crystal  space group  theory  result
MoPd6Pt  Amm2  r²SCAN  average Bader volume of Mo 13.4 Å^3; average Bader volume of Pd 14.8 Å^3; average Bader volume of Pt 17.1 Å^3
Mn2CrSe6  C2/m  r²SCAN+rVV10  average Bader volume of Mn 10.1 Å^3; average Bader volume of Cr 10.2 Å^3; average Bader volume of Se 26.9 Å^3
InPdIrY  F-43m  r²SCAN  average Bader volume of Y 13.4 Å^3; average Bader volume of Ir 24.5 Å^3; average Bader volume of Pd 19.8 Å^3; average Bader volume of In 17.2 Å^3
WCaON2  P1  r²SCAN  average Bader volume of Ca 11.7 Å^3; average Bader volume of W 9.6 Å^3; average Bader volume of O 12.4 Å^3; average Bader volume of N 13.4 Å^3
PuLa2Na3S6  C2/m  r²SCAN+rVV10  average Bader volume of Na 9.5 Å^3; average Bader volume of La 21.0 Å^3; average Bader volume of Pu 20.6 Å^3; average Bader volume of S 33.9 Å^3
ThIn2BaTe4  P2/m  r²SCAN+rVV10  average Bader volume of Ba 28.7 Å^3; average Bader volume of In 31.6 Å^3; average Bader volume of Th 25.1 Å^3; average Bader volume of Te 46.5 Å^3
PdLa2Ge  Amm2  r²SCAN  average Bader volume of La 24.4 Å^3; average Bader volume of Pd 28.9 Å^3; average Bader volume of Ge 29.4 Å^3
Zn3IrCa2Ge4  P-4m2  r²SCAN  average Bader volume of Ca 14.1 Å^3; average Bader volume of Ir 24.4 Å^3; average Bader volume of Zn 16.1 Å^3; average Bader volume of Ge 21.4 Å^3
CeYS3  Pnma  r²SCAN  average Bader volume of Ce 19.5 Å^3; average Bader volume of Y 14.5 Å^3; average Bader volume of S 27.0 Å^3
Cs3SbS3  P213  r²SCAN+rVV10  average Bader volume of Cs 39.4 Å^3; average Bader volume of Sb 33.9 Å^3; average Bader volume of S 37.9 Å^3
Ga2AgNiLa  P4/nmm  r²SCAN  average Bader volume of La 22.0 Å^3; average Bader volume of Ni 16.8 Å^3; average Bader volume of Ag 21.4 Å^3; average Bader volume of Ga 17.7 Å^3
Zr3NiRhAuZn3  P-6  r²SCAN  average Bader volume of Zr 14.3 Å^3; average Bader volume of Ni 18.0 Å^3; average Bader volume of Rh 22.2 Å^3; average Bader volume of Au 22.6 Å^3; average Bader volume of Zn 15.1 Å^3